Computed values

crystal & system & functional & remark & result \\
\hline
the reaction Al(CH3)3F* → Al(CH3)3* + F* on Rh(111) & - & r2SCAN+rVV10//rev-vdW-DF2 & this method puts whole depositions too far uphill; a bond is so stretched that an adsorbate may be little more than its pieces; a pose with a barely broken bond is lower; the slab's lower magnetic state isn't used & reaction energy relative to isolated adsorbed species, without coadsorbate interactions -0.09 eV \\
the reaction C2H4* → 2 CH2* on Si-terminated ZrSi2(021) (axes c < a < b) & - & optB88-vdW//rev-vdW-DF2 & not checked against measurements & reaction energy relative to isolated adsorbed species, without coadsorbate interactions -0.16 eV \\
Ir(111): cyclo[CCCH2CH2CCHCH2CH]* → cyclo[CCCH2CHCCHCH2CH]* + H* & - & rev-vdW-DF2 & not checked against measurements & reaction energy relative to isolated adsorbed species, without coadsorbate interactions 0.06 eV \\
H-terminated Si(001)-(2×1) except at the reaction site & reaction SiH2CH3* + H* → SiH2* + CH4(g) (elimination from an adsorbed fragment; the group's CH3 leaves with the other site's H) at neighbouring atoms of two dimers in one row (Si-SiH2CH3 and Si-H), 2.36 nm² surface cell & ωB97M-V//r2SCAN+rVV10 with a CCSD(T) cluster correction & not checked against measurements; the path's product lies well above the lowest & E_rxn to fully separated products 2.79 eV; reaction energy with products still adsorbed 2.63 eV; product desorption energy 0.15 eV \\
c-C5(ads) → CCCCC(ads) on Ru(0001) & ring-C5: a ring of bare carbon atoms & rev-vdW-DF2 & not checked against measurements & reaction energy relative to isolated adsorbed species, without coadsorbate interactions -1.50 eV \\
bond scission in adsorbed SiBrCl2 yielding SiBrCl* + Cl* on the Si/Ti-terminated (131) plane of the C54 polymorph of TiSi2 (Miller indices for a < b < c) & - & rev-vdW-DF2 & not checked against measurements & reaction energy relative to isolated adsorbed species, without coadsorbate interactions -1.16 eV \\
methylated amorphous SiO2 (a model of SiOCH), with 2.8 Si-CH3 and 1.4 OH per nm² & reaction pyrrole → NC4H4* + H* (by N-H scission, opening one of the surface's Si-O bonds), 1.45 nm² cell & HSE06-D3(BJ)//r2SCAN+rVV10 & not checked against measurements; one patch of a glass that a learned potential made; the slab may have a lower form & adsorbed-product state energy with respect to the isolated reactants 1.08 eV \\
otherwise clean Si0.75Ge0.25(001)-2×1, strained to the lattice of Si (−1.0%) & reaction H* + H* → H2(g) (recombinative desorption) at neighbouring atoms of two dimers in one row (Ge-H and Ge-H), 2.36 nm² cell & r2SCAN+rVV10 & not checked against measurements; one random arrangement of the alloy & E_rxn to fully separated products 1.02 eV; reaction energy with products still adsorbed 0.94 eV; product desorption energy 0.07 eV \\
otherwise H-covered Ge(110) & reaction CH3* + H* → CH4(g) (recombinative desorption) at two bonded surface atoms (Ge-CH3 and Ge-H), 1.36 nm² cell & r2SCAN+rVV10 & not checked against measurements; the surface rearranged as it relaxed & E_rxn to fully separated products 0.99 eV; reaction energy with products still adsorbed 0.82 eV; product desorption energy 0.16 eV \\
Mo(321): cyclo[CH2CH2CH2CH2CHCH]* → cyclo[CH2CH2CH2CHCHCH]* + H* & - & rev-vdW-DF2 & not checked against measurements & reaction energy relative to isolated adsorbed species, without coadsorbate interactions -0.73 eV \\
W(110) surface reaction WO(N(CH3)2) → WO + N(CH3)2 (all species adsorbed) & - & optB88-vdW//rev-vdW-DF2 & this method puts whole depositions too far uphill & reaction energy relative to isolated adsorbed species, without coadsorbate interactions 0.85 eV \\
decomposition of adsorbed CH3NCH to adsorbed CH3N and adsorbed CH on Al/Ni-terminated NiAl(110) & - & rev-vdW-DF2 & not checked against measurements & reaction energy relative to isolated adsorbed species, without coadsorbate interactions -0.16 eV \\
amorphous HfO2 film surface with an areal OH density of 6.7/nm² & reaction OH* + Hhfac → hfac* + H2O (Hhfac = hexafluoroacetylacetone (enol)), 1.19 nm² supercell & rev-vdW-DF2//r2SCAN+rVV10 & not checked against measurements; one patch of a glass that a learned potential made; other bonds change too & adsorbed-product state energy with respect to the isolated reactants -1.81 eV; reaction energy to the fully separated products, referenced to the separated reactants -0.05 eV; by-product desorption energy 1.76 eV \\
reaction Al(Me-amd)(CH3)2* → Al(CH3)2* + Me-amd* on Cu(111) & Me-amd: N,N'-dimethylacetamidinate & optB88-vdW//rev-vdW-DF2 & this method puts whole depositions too far uphill & reaction energy relative to isolated adsorbed species, without coadsorbate interactions 0.65 eV \\
amorphous Ta2O5 with 4.7 OH per nm² & reaction O-H* + Ru(tmm)(CO)3 → O-Ru(CO)3(tmm·H)* (Ru(tmm)(CO)3 = tricarbonyl(trimethylenemethane)ruthenium) at a full inhibitor layer of trimethoxy(propyl)silane (bound by Si(nPr)(OMe)3 + H* → SiC5H13O2* + CH4O; 1.6 per nm²), 1.27 nm² cell & ωB97M-V//r2SCAN+rVV10 & not checked against measurements; one patch of a glass that a learned potential made; the slab has a lower form & adsorbed-product state energy with respect to the isolated reactants -0.83 eV \\
TiN(111), with a full layer of O in the places of the next N, and H on one O in three & reaction Mo(cht)(CO)3 → Mo(cht)(CO)2* + CO (Mo(cht)(CO)3 = tricarbonyl(cycloheptatriene)molybdenum), 0.93 nm² cell & rev-vdW-DF2//r2SCAN+rVV10 & not checked against measurements & adsorbed-product state energy with respect to the isolated reactants 0.52 eV; reaction energy to the fully separated products, referenced to the separated reactants 0.81 eV; by-product desorption energy 0.29 eV \\